Simulation summary

We ran r2SCAN on Sr2NpPuO6 (P21/c) and found that its formation enthalpy is -3.39 eV/atom. We ran r2SCAN on IrMgLa$_{2}$O$_{6}$ (#148) and found that its formation enthalpy is -2.77 eV/atom. We ran r²SCAN+rVV10 on Ce$_{4}$GePo$_{3}$ (#139) and found that its formation enthalpy is -1.25 eV/atom. We ran r²SCAN+rVV10 on ThCe$_{2}$La$_{3}$P$_{6}$ (#12) and found that its formation enthalpy is -1.80 eV/atom. We ran r²SCAN+rVV10 on C$_{8}$H$_{8}$Br$_{2}$N$_{4}$O$_{2}$Re (#15) and found that its formation enthalpy is -0.26 eV/atom. When SnFeSr$_{2}$O$_{6}$ (#123) is calculated with r²SCAN+U, the formation enthalpy is -2.36 eV/atom. We ran r2SCAN on WSb2O6 (Aea2) and found that its formation enthalpy is -1.81 eV/atom. When GaAc (#63) is calculated with r2SCAN, the formation enthalpy is -0.62 eV/atom. When La$_{2}$O$_{2}$CN$_{2}$ (#194) is calculated with r2SCAN, the formation enthalpy is -2.33 eV/atom. We ran r2SCAN on Al$_{3}$Mo$_{2}$V$_{4}$C$_{3}$ (#15) and found that its formation enthalpy is -0.46 eV/atom. We ran r²SCAN+rVV10 on HoTb$_{2}$Rb$_{3}$Te$_{6}$ (#12) and found that its formation enthalpy is -1.65 eV/atom. When ordered Ba$_{0.5}$Sr$_{0.5}$AuGa (#164) is calculated with r2SCAN, the formation enthalpy is -0.68 eV/atom. We ran r2SCAN on IrNi$_{2}$Mg$_{8}$ (#12) and found that its formation enthalpy is -0.12 eV/atom. We ran r²SCAN+U+rVV10 on TiH$_{2}$P$_{2}$O$_{6}$ (#147) and found that its formation enthalpy is -2.19 eV/atom. When LaBi2Cu2O4Se2 (I4/mmm) is calculated with r²SCAN+rVV10, the formation enthalpy is -1.53 eV/atom. When WCoSr$_{2}$O$_{6}$ (#12) is calculated with r²SCAN+U, the formation enthalpy is -2.63 eV/atom. When Cu5MnBr12 (C2/m) is calculated with r²SCAN+U+rVV10, the formation enthalpy is -0.57 eV/atom. We ran r²SCAN+rVV10 on MgAg$_{2}$SrCl$_{6}$ (#146) and found that its formation enthalpy is -1.76 eV/atom. We ran r2SCAN on Pu$_{3}$NH$_{5}$ (#15) and found that its formation enthalpy is -0.78 eV/atom. When HoDyCBr$_{2}$ (#156) is calculated with r²SCAN+rVV10, the formation enthalpy is -1.57 eV/atom. When Cr$_{2}$GeTe$_{6}$ (#162) is calculated with r²SCAN+rVV10, the formation enthalpy is -0.23 eV/atom. When Sc$_{2}$SrO$_{4}$ (#15) is calculated with r2SCAN, the formation enthalpy is -3.62 eV/atom. We ran r2SCAN on Ni$_{4}$Co$_{3}$Mo (#139) and found that its formation enthalpy is 0.05 eV/atom. We ran r²SCAN+U+rVV10 on CoCs$_{4}$Cl$_{6}$ (#9) and found that its formation enthalpy is -1.92 eV/atom.